First-principles data

Within PET-OMat-S (machine-learned potential), aluminum on the germanium site (Al(Ge)) (site 3 of 4) in SnGe4Si7 (space group Cm) (1 in 12) is found to have a substitution energy E_sub of 0.40 eV. Germanium on the aluminum site (Ge(Al)) (site 4 of 6) in Al3As2Sb (space group P1) (1 in 12) was studied in SCAN+rVV10 (remark: doubtful: it includes the strain energy of another functional's geometry), where its substitution energy E_sub equals 1.51 eV. Within DFT (PBEsol), bismuth on the tellurium site (Bi(Te)) in a sheet of tungsten telluride WTe2 (1 in 24) (remark: doubtful) is found to have a substitution energy E_sub of 1.58 eV. Silicon on the aluminum site (Si(Al)) (site 1 of 3) in Sr2MgAu3Al4 intermetallic (space group C222) (1 in 12) was studied in PET-OMAD-S (machine-learned potential), where its substitution energy E_sub equals 0.30 eV. Within HSE06 hybrid DFT, cadmium on the calcium site (Cd(Ca)) in barium calcium iron oxide BaCaFe2O6 (space group P4/mmm) (1 in 4) (remark: doubtful: it includes the strain energy of another functional's geometry) is found to have a substitution energy E_sub of 5.00 eV. Sb substituting for Te (8-fold site) in Tl4PbTe3 (space group I4/mcm) (1 in 12) was studied in rMS-RPBEl (remark: doubtful), where its substitution energy E_sub equals 1.16 eV. Gallium on the zinc site (Ga(Zn)) in VIr2Zn intermetallic (space group P4/mmm) (1 in 8) was studied in DFT (PBEsol), where its substitution energy E_sub equals -0.61 eV. Zinc on the silver site (Zn(Ag)) in rhombohedral silver fulminate (AgNCO) (1 in 6) was studied in DFT-LDA (remark: doubtful: it includes the strain energy of another functional's geometry), where its substitution energy E_sub equals 0.29 eV. Sb substituting for As (site 3 of 4) in InGa5N2As4 (space group Pm) (1 in 8) was studied in SevenNet-0 (machine-learned potential), where its substitution energy E_sub equals 0.52 eV. Within DFT (PBEsol), carbon on the nitrogen site (C(N)) (site 2 of 2) in B5N3P2 (space group Imm2) (1 in 21) (remark: doubtful: the cell isn't fully relaxed) is found to have a substitution energy E_sub of 1.22 eV. Within BLYP, cadmium on the copper site (Cd(Cu)) in InCuGe2O6 (space group R3) (1 in 4) (remark: doubtful: it includes the strain energy of another functional's geometry) is found to have a substitution energy E_sub of -1.53 eV. Calcium on the potassium site (Ca(K)) (3-fold site) in potassium niobium arsenide K7NbAs4 (space group Pmn2_1) (1 in 14) was studied in r2SCAN meta-GGA, where its substitution energy E_sub equals -0.14 eV. Within r2SCAN meta-GGA, tin on the arsenic site (Sn(As)) (next to 4 In) in AlIn3As2Sb2 (space group Pmm2) (1 in 8) is found to have a substitution energy E_sub of 1.41 eV. Within rVV10, phosphorus on the selenium site (P(Se)) (site 2 of 4) in Ga3In5Te4Se4 (space group P3m1) (1 in 12) is found to have a substitution energy E_sub of 1.20 eV. Within r2SCAN+rVV10, gold on the platinum site (Au(Pt)) (next to 8 Pt and 4 V) in TiVPt6 intermetallic (space group P4/mmm) (1 in 24) (remark: doubtful: it includes the strain energy of another functional's geometry) is found to have a substitution energy E_sub of 0.79 eV. Strontium on the calcium site (Sr(Ca)) in ordered Ba0.5Ca0.5Te2 (space group P4/nbm) (1 in 8) was studied in HSE06 hybrid DFT (remark: doubtful: it includes the strain energy of another functional's geometry), where its substitution energy E_sub equals -0.28 eV.